First-principles data

Compound; Symmetry; System; Method; Remark; Ionization potential [eV]
3R-molybdenum diselenide; R3m; two-dimensional crystal, 2-layer-thick film; LDA; doubtful; 5.4
Si (silicon); -; (111) facet, hydrogen-terminated film, 9.5 Å thick; r²SCAN; -; 5.0
CdHgZnSe3; P3m1; (11-20) surface, 6.4 Å film; GGA-PBE; -; 5.6
Cs2SeBr6; Fm-3m; (111) surface, 18.5 Å film; GGA-PBEsol; -; 6.1
ZrSiN2O; Cc; (010) surface, 11.5 Å film; GGA-PBE; -; 6.1
In₂AlP₂As; P3m1; (112̄0) facet, 4.2 Å thin film; rev-vdW-DF2; -; 5.6
InGaAlP₃; Imm2; (010) facet, 9.9 Å thin film; HSE06@PBE; -; 5.8
ScBiSSeTe; -; neutral V(Se) defect (next to 2 Bi and 1 Sc) in a sheet, 20-atom simulation cell; HSE; doubtful; 5.2